First-principles data

We ran r²SCAN on Ta2Pt9Cu [P4/mmm] and found that its reflectance (450 nm) is 58 %, its reflectance (550 nm) is 61 %, its reflectance (633 nm) is 58 % and its reflectance (650 nm) is 58 %.